Computed values

Calculations on Ga2SbP (space group I-42d) (temperature: 300, bands: hse06, carriers: electrons, doping: 19) with AMSET without the carriers' screening of phonons (r²SCAN's bands fitted to HSE06's, with spin-orbit coupling) yield an intrinsic electron–polar-phonon scattering rate at room temperature of 5.6 per ps.